Relaxed structures from a DFT study of Ga on Hf's site near the interface of amorphous HfO2 on amorphous In3GaZn2O8

They can include metastable forms and reference structures, such as a clean host or a free molecule. Learned potentials proposed many of the starting structures, and made any amorphous part.

A periodic cell (Ga21Hf79In60O320Zn40, net moment 1 μB), relaxed in HSE06:
520
Lattice="11 11 0 -11 11 0 0 0 26.6804" pbc="T T T"
O 4.365 5.771 0.298
In 1.73 9.228 0.266
O 4.347 16.794 0.329
In 1.727 20.242 0.255
O -5.937 11.026 0.513
O 5.04 11.033 0.535
O -7.513 8.295 0.716
O 3.499 8.281 0.7
Ga 0.831 15.073 0.749
Ga 0.835 4.069 0.754
O -0.491 5.385 0.92
In -1.362 12.825 0.941
O -0.49 16.393 0.905
In -1.351 1.811 0.955
O 0.425 7.768 1.111
Zn -5.917 12.88 1.103
Zn 5.056 12.886 1.117
O 0.417 18.777 1.097
O -3.956 5.308 1.428
Zn -4.092 7.39 1.416
Zn 6.902 7.394 1.411
O 7.436 9.668 1.449
O -3.956 16.304 1.4
O -3.568 9.691 1.47
O -2.143 18.349 1.519
O -2.137 7.361 1.565
In -1.391 9.406 1.791
In -1.388 20.392 1.782
O 0.611 2.579 1.914
O 0.697 10.204 1.892
In -9.083 11.938 1.915
In 1.899 11.937 1.918
O 0.598 13.583 1.902
O 0.7 21.21 1.888
O 1.951 5.064 1.955
In -6.135 9.525 1.951
In 4.845 9.522 1.958
O 1.938 16.066 1.966
In 3.669 6.523 2.076
In 3.661 17.535 2.106
Zn -3.778 11.415 2.336
Zn 7.211 11.409 2.285
In -2.1 16.281 2.346
In -2.095 5.271 2.36
Ga 0.743 6.454 2.405
O -7.429 13.15 2.434
O 3.551 13.151 2.443
Zn -5.055 15.138 2.425
Zn 5.937 15.135 2.432
Ga 0.734 17.464 2.395
O -1.759 11.423 2.481
O 9.231 11.405 2.482
O -4.541 13.292 2.506
O 6.451 13.287 2.508
O 5.384 7.627 2.743
O -1.82 3.207 2.778
O -5.616 7.631 2.757
O -1.821 14.223 2.773
O -7.888 10.409 2.915
O 3.103 10.407 2.92
Zn 3.029 3.821 3.264
O 2.132 7.364 3.251
Zn 3.021 14.824 3.275
O 2.114 18.37 3.259
O 4.612 5.043 3.425
O 4.606 16.042 3.437
O 5.76 10.708 3.544
O -5.241 10.708 3.559
O -0.515 16.997 3.646
O -0.506 5.992 3.658
In 1.518 9.247 3.692
In 1.522 20.261 3.691
O -0.759 9.109 3.885
Zn -6.806 11.841 3.859
Zn 4.191 11.838 3.856
O -0.76 20.095 3.876
In 0.003 3.331 4.013
Zn 7.762 13.439 3.973
Zn -3.23 13.462 3.974
In -0.002 14.355 4.008
O -3.107 5.634 4.245
O -3.111 16.636 4.237
O 0.641 1.267 4.326
O 0.644 12.295 4.323
In -1.073 11.127 4.529
In 9.918 11.108 4.53
O 1.847 3.999 4.743
In -5.25 6.586 4.666
In 5.748 6.585 4.658
In -1.783 7.398 4.67
In -1.783 18.394 4.683
O 1.841 15.006 4.758
O -3.742 8.105 4.877
O 7.258 8.106 4.865
O -3.008 11.689 4.94
O 7.988 11.677 4.949
In -4.39 9.943 5.336
In 6.603 9.941 5.327
O -7.555 12.298 5.521
O 3.445 12.312 5.515
O -1.207 3.671 5.643
O -1.207 14.691 5.644
O 3.808 6.907 5.674
O -9.183 9.307 5.744
O 1.812 9.291 5.74
O -3.944 14.109 5.685
O 7.052 14.097 5.685
O 3.804 17.911 5.677
Ga -2.921 4.654 5.854
Ga -2.919 15.668 5.858
In 2.583 5.257 6.22
In 2.577 16.267 6.232
O -6.282 9.704 6.339
O 4.707 9.71 6.322
In -9.496 12.071 6.269
In 1.502 12.118 6.269
O -4.699 5.517 6.354
O -4.691 16.53 6.353
Ga -7.679 8.471 6.522
Ga 3.319 8.468 6.515
O -0.379 11.028 6.539
O 10.613 10.997 6.541
O -1.124 7.913 6.554
O -1.121 18.901 6.568
Ga -6.758 11.401 6.936
Ga 4.23 11.404 6.927
Zn -5.5 14.606 6.887
Zn 5.491 14.599 6.888
Zn 0.286 9.167 6.982
In -3.39 12.439 6.95
In 7.596 12.425 6.955
Zn 0.295 20.145 6.995
O -3.578 10.376 7.21
O 7.4 10.362 7.213
O -5.449 12.58 7.403
O 5.538 12.577 7.412
O 3.824 4.271 7.497
O -2.201 5.293 7.455
O 1 5.489 7.484
O 3.816 15.269 7.504
O -2.204 16.3 7.466
O 0.997 16.498 7.5
In -0.445 3.948 7.669
In -0.452 14.963 7.682
O 0.822 2.219 7.922
Ga -1.869 7.025 7.94
O -8.284 11.26 7.927
O 2.706 11.28 7.921
O 0.827 13.244 7.938
Ga -1.869 18.029 7.965
O -1.949 2.293 8.078
O -1.942 13.313 8.08
Zn -4.66 6.044 8.178
O 2.784 8.111 8.244
Zn -4.659 17.06 8.177
O 2.77 19.1 8.246
In -0.726 11.579 8.584
In 10.273 11.556 8.58
O -3.482 7.542 8.736
O 7.518 7.55 8.753
O -4.683 15.093 8.821
O 6.309 15.078 8.821
O 0.445 9.765 8.868
O 0.448 20.744 8.883
Zn 1.451 6.712 8.972
Zn 1.445 17.702 9.003
In -3.98 9.644 9.088
In 7.003 9.661 9.1
O -0.61 7.006 9.286
O -0.617 18 9.319
Zn -5.582 12.334 9.423
Zn 5.396 12.329 9.433
Zn -8.894 12.914 9.363
Zn 2.106 12.931 9.38
In -8.416 9.765 9.543
In 2.584 9.782 9.536
In 4.283 4.465 9.55
O -5.965 10.402 9.568
O 4.985 10.396 9.583
In 4.269 15.47 9.554
O -1.991 10.048 9.745
O 7.265 12.238 9.743
In -3.004 3.344 9.756
O -0.991 4.219 9.79
O -5.761 6.414 9.837
O 5.242 6.423 9.835
O 9.011 10.025 9.752
O -3.719 12.299 9.76
In -3.002 14.37 9.781
O -0.994 15.234 9.82
O -7.038 13.451 9.881
O 3.958 13.463 9.909
O 2.635 5.654 10.246
Ga -0.523 8.795 10.259
O 2.623 16.644 10.281
Ga -0.529 19.784 10.285
O -0.599 1.176 10.531
O -0.606 12.203 10.538
O 1.299 8.037 10.704
O -8.714 11.436 10.746
O 1.283 19.023 10.745
Ga -1.223 5.891 10.775
O 2.288 11.448 10.754
Ga -1.229 16.891 10.826
In -4.02 7.041 10.987
In 6.974 7.049 10.998
In 3.748 7.179 11.138
O 1.626 2.958 11.182
O -3.012 5.257 11.169
O -4.36 9.062 11.169
O 6.609 9.066 11.162
O 1.621 13.972 11.22
O -3.027 16.262 11.202
In 3.751 18.162 11.169
O -1.856 7.653 11.318
In -2.505 11.588 11.272
In 8.501 11.565 11.267
O -1.864 18.651 11.353
O -7.43 9.142 11.495
O 3.539 9.146 11.543
Ga -5.843 10.127 11.532
Ga 5.13 10.129 11.547
In -0.412 3.015 11.578
In -0.417 14.025 11.609
O -2.51 2.695 11.776
O -2.507 13.715 11.827
Zn -10.265 11.359 11.864
Zn 0.734 11.388 11.866
In -7.461 12.914 11.917
In 3.523 12.93 11.95
O 4.025 4.066 12.098
In 2.008 4.779 12.102
O -0.224 9.688 12.085
O -0.236 20.667 12.132
O -0.148 5.222 12.162
O -5.595 11.886 12.221
O 5.388 11.888 12.234
O 4.003 15.067 12.15
In 1.986 15.787 12.164
O -0.19 16.202 12.243
O -5.595 6.739 12.555
O 5.375 6.75 12.554
In 1.297 8.325 12.778
In 1.262 19.275 12.82
Zn -2.978 4.203 12.913
O 8.027 10.68 13.039
Zn -2.99 15.22 12.955
In -1.902 8.792 13.073
O -2.948 10.704 13.052
In -1.913 19.767 13.124
O -0.196 1.512 13.156
O 2.569 6.602 13.154
O -0.183 12.516 13.182
O 2.625 17.608 13.156
Ga 4.94 5.096 13.276
Ga 4.956 16.096 13.292
O -8.406 12.009 13.555
O 2.579 12.037 13.595
O -5.817 9.86 13.652
O 5.18 9.861 13.675
O -0.324 7.491 13.849
O -4.651 15.105 13.84
O 6.376 15.103 13.831
O -0.335 18.432 13.909
O 1.218 3.939 13.95
Zn -5.132 8.063 13.971
Zn 5.855 8.052 13.991
O 1.188 14.953 14.022
O 7.703 7.701 14.121
O -3.278 7.753 14.11
Hf -4.666 11.429 14.222
Hf 6.339 11.429 14.205
Zn -7.646 10.37 14.31
Zn 3.344 10.387 14.33
O -1.823 4.606 14.418
Hf -0.046 5.584 14.363
Hf -0.09 16.545 14.511
O 2.201 8.788 14.647
O -1.946 15.692 14.567
O 2.215 19.773 14.649
Hf 1.172 2.038 14.68
Zn -1.246 11.744 14.69
Zn 9.773 11.741 14.701
Hf 1.144 13.041 14.751
O 4.247 5.306 14.993
O 4.304 16.314 15.029
O -5.821 12.931 15.11
O 5.206 12.945 15.123
Hf 3.11 7.021 15.338
O -10.519 10.967 15.389
O 0.473 11.006 15.441
O -2.953 11.522 15.405
O 8.054 11.498 15.387
Hf 3.146 18.027 15.352
Zn -2.72 6.729 15.581
Zn -2.769 17.608 15.585
O -0.574 2.454 15.657
O -6.09 7.988 15.674
O 4.867 7.995 15.684
O -0.646 13.493 15.662
O 1.467 5.936 15.807
Hf -5.247 14.931 15.809
Hf 5.804 14.915 15.801
O 1.484 16.978 15.823
O -1 5.961 16.249
O -5.157 10.751 16.163
O 5.853 10.775 16.173
O -8.565 13.349 16.231
O 2.477 13.357 16.246
Ga -1.916 14.669 16.226
O -7.877 10.705 16.271
O 3.12 10.705 16.297
Hf -1.746 3.882 16.439
O -4.058 5.469 16.403
O 7.47 13.842 16.42
O -3.588 13.855 16.439
O -4.271 16.567 16.418
O -0.991 17.092 16.41
Hf -9.639 9.759 16.673
Hf 1.357 9.755 16.697
Hf -6.68 12.193 16.84
Hf 4.325 12.208 16.853
O 7.626 7.996 17.035
O -3.344 7.956 17.079
Hf -5.175 8.948 17.204
Hf 5.806 8.981 17.18
O 2.481 7.841 17.273
Hf 7.79 11.948 17.322
Hf -3.207 11.954 17.346
O 2.538 18.855 17.277
O -0.2 8.3 17.39
O -6.444 14.422 17.357
O 4.596 14.44 17.368
O -0.143 19.356 17.392
O 0.159 4.131 17.586
Hf 0.643 6.414 17.635
O 0.361 15.188 17.611
O -1.51 10.709 17.673
O 9.477 10.713 17.656
Hf 0.723 17.454 17.687
O -2.163 15.721 17.793
Hf 2.054 3.325 17.905
Hf 2.158 14.381 17.921
O -1.744 2.103 18.244
O -2.342 4.683 18.222
O -5.074 12.28 18.297
O 5.949 12.295 18.316
O -1.79 13.078 18.32
Hf -4.025 17.142 18.321
Hf -1.932 19.823 18.296
Hf -3.902 6.04 18.363
O -5.67 7.401 18.442
Hf -1.947 8.836 18.352
O 5.336 7.414 18.455
O -6.487 9.908 18.531
O 4.502 9.909 18.53
O -3.765 10.059 18.521
O 7.228 10.055 18.518
O -9.704 10.704 18.472
O 1.304 10.679 18.495
O 2.186 5.206 18.704
O -7.639 12.864 18.676
O 3.4 12.865 18.697
O 2.315 16.258 18.767
O 0.907 2.165 19.126
O 0.928 13.166 19.099
Hf -0.503 0.586 19.223
Hf -0.504 11.593 19.244
O -4.908 15.74 19.247
Hf -0.802 14.688 19.296
O 6.005 15.81 19.332
Hf -0.92 3.696 19.429
Hf -7.364 8.158 19.378
Hf 3.607 8.181 19.41
Hf -5.762 13.974 19.432
O -2.618 18.174 19.428
O -0.295 5.896 19.51
O -2.631 7.211 19.51
Hf 5.263 14 19.466
O -0.277 16.885 19.475
O 1.515 18.728 19.725
O 1.525 7.75 19.779
O -0.97 9.515 20.01
Hf -5.079 10.723 20.042
Hf 5.913 10.71 20.034
O -0.979 20.5 19.979
Hf -8.497 11.678 20.096
Hf 2.511 11.696 20.105
O -4.177 13.389 20.486
O 6.847 13.44 20.522
O -2.308 15.496 20.476
Hf 1.55 5.796 20.631
O 3.66 6.568 20.634
Hf 1.572 16.803 20.646
O -1.151 1.962 20.701
O -2.265 4.509 20.731
O -8.273 9.716 20.73
O -6.479 12.049 20.724
O 4.537 12.048 20.745
O -1.133 12.993 20.701
O 3.654 17.641 20.726
O 2.733 9.735 20.756
O 5.08 9.042 20.904
O -5.9 9.066 20.914
O 0.504 4.014 21.039
O -10.356 11.196 20.999
O 0.65 11.213 21.014
O 0.501 15.024 20.999
Hf -1.677 6.348 21.142
O -6.695 14.705 21.116
Hf -1.668 17.296 21.059
Hf 0.716 9.1 21.207
O 4.32 14.706 21.161
Hf 0.712 20.079 21.174
O -3.648 10.644 21.39
O 7.333 10.627 21.39
O -8.683 12.937 21.719
O 2.318 12.953 21.722
O 0.126 6.989 21.891
Hf -3.415 14.473 21.902
O 0.122 17.981 21.852
Hf -3.485 3.494 22.003
Hf 0.336 2.164 22.074
O -2.934 7.606 22.11
Hf 0.329 13.177 22.077
O -2.904 18.579 22.052
Hf 4.421 5.492 22.213
Hf 4.419 16.504 22.25
O -4.554 16.182 22.322
O -4.567 5.212 22.398
O 2.288 5.651 22.524
O 2.279 16.622 22.544
Hf -7.079 9.138 22.585
Hf 3.923 9.149 22.603
Hf 8.243 9.492 22.637
Hf -6.815 13.156 22.637
Hf -2.767 9.521 22.667
Hf 4.17 13.159 22.665
O 1.986 8.571 22.828
O -0.751 9.404 22.805
O 1.979 19.562 22.805
O -0.744 20.398 22.785
O -2.11 16.273 22.945
O -2.125 5.355 23.08
O -6.789 11.042 23.11
O 4.213 11.046 23.126
O 4.825 7.367 23.248
O -4.759 13.374 23.194
O -2.06 13.6 23.246
O -2.083 2.612 23.279
O -6.168 7.385 23.288
O 6.214 13.36 23.262
O -6.931 15.051 23.618
O 0.613 0.685 23.713
O 0.608 11.693 23.72
O 4.063 15.055 23.653
Hf -3.699 17.548 23.735
O 0.439 3.258 23.819
Hf -3.714 6.588 23.81
Hf 1.366 6.87 23.816
O 0.45 14.273 23.813
Hf 1.374 17.871 23.81
O 7.317 8.606 24.229
O -2.361 10.91 24.242
O 8.631 10.889 24.231
O -3.691 8.648 24.274
Hf -1.275 15.232 24.533
Hf -1.27 4.219 24.558
Hf -3.442 12.707 24.623
O -7.767 12.844 24.556
O 3.226 12.831 24.573
Hf -0.467 10.26 24.694
Hf 7.562 12.688 24.662
Hf -0.467 21.249 24.673
O -7.238 9.213 24.842
O 3.788 9.199 24.834
O -0.043 5.915 24.913
O -4.848 11.208 24.917
O 6.155 11.183 24.942
O -0.032 16.909 24.889
O -5.221 5.812 25.012
O 5.801 5.805 24.966
O 2.837 6.306 25.028
O 2.833 17.322 25.04
O 0.606 8.512 25.239
Hf 1.179 12.918 25.25
O 0.609 19.508 25.23
Hf 1.182 1.904 25.253
Hf -6.855 11.128 25.251
Hf 4.143 11.119 25.269
O -2.964 14.51 25.434
O -2.51 17.188 25.376
O -2.955 3.498 25.477
O -2.559 6.235 25.484
Hf 3.849 4.331 25.585
Hf -6.487 7.409 25.59
Hf 4.53 7.385 25.56
Hf 3.857 15.354 25.616
Hf -3.687 9.92 26.075
Hf 7.326 9.879 26.05
O -0.135 0.568 26.182
O -0.396 3.116 26.21
O -1.683 9.162 26.222
O -0.135 11.588 26.192
O -0.409 14.134 26.192
O -1.68 20.139 26.195
O 2.167 3.516 26.275
Zn -4.224 4.678 26.306
O 2.168 14.522 26.28
Zn -4.242 15.667 26.284
Hf -0.949 18.108 26.34
Hf -0.957 7.115 26.366
O -5.733 14.193 26.401
O 5.266 14.21 26.434
O 6.075 8.297 26.528
O -8.607 11.3 26.497
O 2.388 11.279 26.5
O -4.939 8.321 26.56
O -3.03 11.978 26.597
O 7.98 11.951 26.612
